First-principles data

crystal, space group, system, experimental value, method, remark, result
triclinic Co13Pd2, #2, -, -, r2SCAN, -, net spin moment 1.66 Bohr magnetons per atom
cubic BiAgRb2Br6, #225, "+2% strain along [111], no Poisson relaxation", -, HSE06@PBE, -, theoretical E_gap 2.16 eV
cubic ordered Sn0.375Ge0.625, #215, -, -, r2SCAN, -, ΔEf 0.04 eV atom⁻¹
CeNiAlGa3, Cmcm, -, -, LDA, -, "near-Fermi-level density of states (DOS, window half-width ≈ 0.4 eV) 1.567 states/eV per atom"
cubic GaPd, #221, -, -, PBEsol+SOC, -, "near-Fermi-level density of states (DOS, window half-width ≈ 0.2 eV) 0.332 states/eV per atom; mean Fermi speed 8.795 10⁵ m/s"
orthorhombic Ge3SiC, #46, -, -, vdW-DF3-opt1, -, "near-Fermi-level density of states (DOS, window half-width ≈ 0.2 eV) 0.102 states/eV per atom"
tetragonal NiTa8, #139, -, -, PBEsol, -, "near-Fermi-level density of states (DOS, window half-width ≈ 0.2 eV) 0.868 states/eV per atom"
tetragonal AlCrLa2O6, #123, -, -, HISS, not the ground state, net spin moment 0.30 Bohr magnetons per atom
HfTaSe4, P-3m1, -, -, LDA, -, "near-Fermi-level density of states (DOS, window half-width ≈ 0.2 eV) 0.422 states/eV per atom"
cubic GaRuCaBaO6, #216, -, -, r2SCAN, not the ground state, ΔEf -2.21 eV atom⁻¹
monoclinic In4BaSb2, #12, [001]–[010] shear strain: +1.5%, -, PBEsol, -, avg. NN distance rNN 2.979 angstrom; min. Ba–1NN distance 3.558 angstrom; distance from Ba to its farthest first-shell neighbor 4.204 angstrom
FeCoPtNi, Pmmm, -0.5% biaxial strain in the (001) plane, -, r2SCAN, -, "near-Fermi-level density of states (DOS, window half-width ≈ 0.2 eV) 0.492 states/eV per atom; spin polarization P close to the Fermi level -41.33 %; largest atomic spin magnetic moment 3.122 μB"
tetragonal ordered KBr0.5I0.5, #123, -, -, r2SCAN, -, lowest optical phonon frequency at Γ (imaginary shown as negative) 33.83 cm-1
rhombohedral Ag2BaSi, #160, -, -, MACE-MPA-0 (machine-learned potential), -, ΔEf -0.16 eV atom⁻¹
monoclinic Pb2SnMg3As3Sb3, #8, -, -, r2SCAN, -, K0 39 GPa
orthorhombic Zn10PdNi, #44, "ε_[010] = +0.75%, uniaxial", -, LDA, -, "near-Fermi-level density of states (DOS, window half-width ≈ 0.4 eV) 0.282 states/eV per atom"
tetragonal SnNiPt5Si2, #119, -, -, PET-OMat-S (machine-learned potential), -, elastic stiffness coefficient c44 43.99 GPa; Poisson's ratio (Hill) 0.352; vL (polycrystal) 4.189 km s⁻¹; transverse sound velocity vt of the polycrystalline aggregate 2.001 km s⁻¹; Debye temperature (elastic) 262.2 K
hexagonal AgCuBi2O4, #187, in the Y2CuAgO4 lattice, -, EV93, -, electron effective mass m* 0.43 m_e
monoclinic Fe2Mg2Ge2N, #12, biaxially strained by +1% in the (010) plane, -, r2SCAN, -, a-axis lattice constant 10.51 angstrom; b lattice parameter 3.679 angstrom; c lattice constant 6.543 angstrom; calculated density 5.331 g/cm3; avg. NN distance rNN 2.077 angstrom; min. N–1NN distance 1.723 angstrom
cubic AlCo2Si, #225, ferromagnetic configuration, -, rVV10, -, K0 201 GPa
Mg2LaSbO6, R3, -, -, r2SCAN, -, K0 129 GPa
Cu4ZnHgGe2S2Se6, Cm, +1.5% biaxial strain in the (001) plane, -, SevenNet-l3i5+D3(BJ) (machine-learned potential), -, V/N 21.7 Å3/atom
monoclinic Al2Cd3P4, #15, -, -, AM05, doubtful: it includes the strain energy of another functional's geometry, ΔEf -0.16 eV atom⁻¹
D019 InTi3, -, biaxially strained by +0.5% in the (0001) plane, -, LDA, -, "near-Fermi-level density of states (DOS, window half-width ≈ 0.2 eV) 1.053 states/eV per atom"
orthorhombic rhenium tetrachloride (ReCl4), #65, -, -, BEEF-vdW, -, V/N 26.2 Å3/atom
trigonal Hf2TaS4Se2, #156, -, -, rev-vdW-DF2, -, "near-Fermi-level density of states (DOS, window half-width ≈ 0.2 eV) 0.376 states/eV per atom"
FeRh2Al, P4/mmm, on the lattice of FeRh2In, -, PBEsol, -, orbital magnetic moment of the most magnetic element 0.055 μB
SiH4, I-43m, -1.6% biaxial strain in the (111) plane, -, r²SCAN+D3(BJ), doubtful, electron effective mass m* 0.83 m_e
tetragonal AlLa2O2, #139, in the La2InO2 lattice, -, r2SCAN, -, "near-Fermi-level density of states (DOS, window half-width ≈ 0.2 eV) 0.935 states/eV per atom"
4H-Ge, P63/mmc, -, "Ge (3-layer polytype, Fd-3m): Debye temperature 360 K (calorimetric, fitted where Cm = half of 3R); Ge (Fd-3m): Poisson's ratio 0.28, longitudinal speed of sound 5400 m/s; Ge (cubic, Fd-3m): transverse speed of sound 3.207 km/s (0 K); Ge (diamond, Fd-3m): Knoop hardness 800 kgf/mm², or 7.85 GPa (298 K)", GFN1-xTB (tight binding), -, elastic stiffness coefficient c44 27.99 GPa; Poisson's ratio (Hill) 0.306; empirically predicted hardness HV 4.689 GPa; vL (polycrystal) 4.737 km s⁻¹; transverse sound velocity vt of the polycrystalline aggregate 2.504 km s⁻¹; Debye temperature (elastic) 287.5 K
tetragonal In4CuAg3Te8, #81, -, -, PET-OMat-S+D3(BJ) (machine-learned potential), -, ΔEf -0.19 eV atom⁻¹
HfZrC2, P4/mmm, -, -, vdW-DF-C09, -, ΔEf -1.06 eV atom⁻¹